Simulation summary

With DFT-r2SCAN, we obtain for the (100) face of Sc₅SiTe₄ (space group I4/m) (top layer half a plane of ScTe, then ScSi) a work function φ of 3.55 eV.
With DFT-r2SCAN, we obtain for the (001) face of La₂IrPd₃Ga₄ (space group P-4m2) (top layer La, then Ga) a work function φ of 2.03 eV.
With DFT-r2SCAN, we obtain for the (0001) face of ScRuP (space group P-62m) (top layer Ru₃P₂, then Sc₃P) a work function φ of 5.08 eV.
Calculations on the (101) surface of TbCu4Al8 (space group I4/mmm) (ending in half a plane of Al over TbCu2Al2) with DFT-r2SCAN yield a work function φ of 4.12 eV.
With DFT-r2SCAN, we obtain for the (101) face of D023 titanium trialuminide (space group I4/mmm) (top layer half a plane of Al, then Al and Ti) a work function φ of 4.36 eV.
With r2SCAN+rVV10, we obtain for the (001) face of SbTeSe₃ (space group P2₁/m) (top layer Te, then Se) a work function φ of 5.04 eV.
Calculations on the (001) surface of AgCoTe4 (space group C2/m) (ending in Ag over Te) with r2SCAN+rVV10 yield a work function φ of 3.71 eV.
Calculations on the (01-11) face of EuGe2-type calcium disilicide (space group P-3m1) (top layer Si, then Ca) with DFT-r2SCAN yield a work function φ of 3.96 eV.
Calculations on the (100) face of ScMgCo₄ (space group F-43m) (top layer Mg, then 2 Co) with DFT-r2SCAN yield a work function φ of 3.72 eV.
Calculations on the (100) surface of La6Ge2Te3Se (space group C2/m) (ending in La over LaGeTe) with r2SCAN+rVV10 yield a work function φ of 3.02 eV.
With DFT-r2SCAN, we obtain for the (101) surface of PrAlGe (space group I41md) (ending in Pr over Ge) a work function φ of 2.59 eV.
Calculations on the (001) face of Cu₂ZnSnTe₂Se₂ (space group C2) (top layer Te, then Zn) with r2SCAN+rVV10 yield a work function φ of 5.39 eV.
Calculations on the (101) face of Fe₂MnAl (space group I4mm) (top layer Mn, then Fe) with DFT-r2SCAN yield a work function φ of 3.66 eV.
Calculations on the (10-11) face of HfRh₄Al₃ (space group R-3m) (top layer half a plane of Al, then Rh and Al) with DFT-r2SCAN yield a work function φ of 4.28 eV.
With DFT-r2SCAN, we obtain for the (01-15) face of η-Ti₃N₂ (top layer Ti, then N) a work function φ of 3.58 eV.
With DFT-r2SCAN, we obtain for the (101) face of Mg₃Pd₄In (space group I4/mmm) (top layer half a plane of Mg, then Pd, Mg, Pd and In) a work function φ of 3.84 eV.